Simulation summary

With r²SCAN, we obtain for Mg2Ni2Si3 (C2/m) (at 8 GPa) a maximum first-shell Si–neighbour separation r_max of 2.917 angstrom and a dilatation ΔV/V of -5.686 %.
Calculations on AgGaTe2 (Ima2) with GGA-PBEsol yield a configurational energy (P4̄m2 ordering taken as zero) of 31.81 meV per atom.